Computed values

hexagonal Cu₃Ge [P6₃/mmc] by DFT-r2SCAN -> mass per unit volume 8.83 g/cc, decomposition energy (negative if stable) 19 meV atom⁻¹, cohesive energy 3.87 eV/atom, N(E_F) 0.25 per eV per atom
hexagonal ZnNi₂Nb [P6₃/mmc] by Meep, on r2SCAN -> extinction ratio of the wire grid at 365 nm 35.4 dB, TM transmittance of the wire-grid polarizer at 365 nm 67 %
trigonal Sn₂KCsSb₂ [P3m1], temperature: 300, bands: hse06, carriers: electrons, doping: 19 by perturbation theory (r2SCAN) -> electronic relative permittivity ε_el provided to AMSET 9.9
orthorhombic HgBa₂S₃ [Pnma], temperature: 300 by DFT-HSE06 -> lattice part of the thermal conductivity parallel to c at 300 K (Boltzmann transport theory, HSE06 hybrid DFT) 0.76 W/(m·K)